Simulation summary

1. coherently strained Au on Rh(111), 1 monolayer: r2SCAN+rVV10 (remark: the slab's magnetism may be an artefact) Φ 5.29 eV, d$_{min}$(first layer–Rh_sub) 2.90 Å, Bader charge per atom in the first layer -0.07 e, absolute Hirshfeld spin moment per atom of the top layer 0.00 μ_B, surface-layer d-band centre with respect to the Fermi level -4.10 eV
2. elementary step MoCl$_{4}$* + SiCl$_{3}$* → MoCl$_{3}$* + SiCl$_{4}$* on Si-terminated Mo$_{3}$Si(110): RPBE//rev-vdW-DF2 (remark: further bonds break past the saddle) energy barrier measured from the isolated adsorbed reactants 1.40 eV
3. amorphous SiO$_{2}$ with 4.1 Si-CH$_{3}$ groups/nm², reaction HfCl4 → HfCl3* + Cl*, 1.45 nm² of surface per supercell: r2SCAN+rVV10 (remark: an unconfirmed saddle; one patch of a glass that a learned potential made; the slab may have a lower form) Bader charge of the reacting Si atom at the transition state 3.14 e, Bader charge of the reacting O atom at the transition state -1.54 e, Bader charge of the reacting Hf atom at the transition state 2.48 e, Bader charge of the reacting Cl atom at the transition state -0.70 e
4. a-InGaZnO$_{4}$ obtained at a quenching rate of 3 K ps⁻¹, O atom (bonded to 1 In, 1 Ga and 1 Zn at 1.83 to 2.21 Å), defect-free, melt-quenched sample 7: HSE06 on r2SCAN geometries (remark: such values missed their lab check; a learned potential made the glass) C_Q (e²qQ/h) of ¹⁷O 3.41 MHz
5. (0001) surface of β-Si$_{3}$N$_{4}$ terminated by F (6.0 nm⁻²) and NH (6.0 nm⁻²), etch step (*N)2SiF2 + HF(g) → (*N)SiF3 + *NH (HF breaking the Si-N back bond; once the site has reacted with 1 HF; the site also has a dative bond to *NH2), simulation box with 1.50 nm² in-plane area: HSE06-D3(BJ)//r2SCAN+rVV10 with a CCSD(T) cluster correction (remark: r2SCAN+rVV10 missed its lab check on barriers; a lower adsorbed state, with the proton already passed, may exist) E$_{act}$ (adsorbed reactants → TS) 1.13 eV
6. Si3Ge (P-4m2) with As on 4.17% of the Si sites (1.5×10²¹ cm⁻³), ordered alloy, periodic array of neutral dopants, site beside 2 Si and 2 Ge, at the undoped r2SCAN lattice, site symmetry mm2: r2SCAN meta-GGA (remark: not checked against measurements; another form is close in energy, and other methods may prefer it; rough, as the carriers share unlike valleys) average relative change in lattice parameter for an unconstrained cell 0.056 %, relative c-axis expansion expected on cell optimization 0.109 %, linear strain transverse to c on releasing the cell constraint 0.029 %, linear lattice strain per unit dopant concentration 0.37 Å3, calculated band gap change due to dopant-induced lattice strain alone 0.000 eV
7. Cl(ads) on Mo(110) predosed with N to 8.0 atoms per nm², slab area 1.12 × 10⁻¹⁴ cm² per cell: rev-vdW-DF2 sum of net atomic Bader charges over the adsorbate -0.49 e, work-function difference between the surface with and without the adsorbate 0.02 eV, highest harmonic vibrational frequency of the adsorbate 258 cm⁻¹
8. amorphous HfO2 with 6.7 F per nm², reaction F* + aniline → NHPh* + HF, 1.19 nm² cell: HSE06-D3(BJ)//r2SCAN+rVV10 (remark: r2SCAN+rVV10 missed its lab check on barriers; includes a rearrangement of the surface; one patch of a glass that a learned potential made; the slab has a lower form) surface reaction barrier starting from the adsorbed state 2.12 eV